Computed values

[r2SCAN] Zr6MnP2 in No. 189: PDOS(E_F) of zirconium 4d orbitals per eV per atom of Zr = 0.65, PDOS(E_F) of manganese 3d orbitals per eV per atom of Mn = 0.49, PDOS(E_F) of phosphorus 3p orbitals per eV per atom of P = 0.072
[r2SCAN+U] YCo4Au3O12 in Im-3: electron effective mass m* = 1.80 m_e